Formula  Space group  System  Functional  Remark  Result
tetragonal RhNb8  I4/mmm  -  PBEsol+DMFT  -  long-time d-shell moment in the paramagnet (maximum over sites) 0.093 μB; largest unscreened (instantaneous) d-shell local moment 1.741 μB; mass enhancement factor 1.107
Hf2Nb3C2N3  C2/m  (100) surface, 9.2 Å film  r²SCAN+SOC  doubtful: it includes the strain energy of another functional's geometry  specific surface energy 3.67 J m⁻²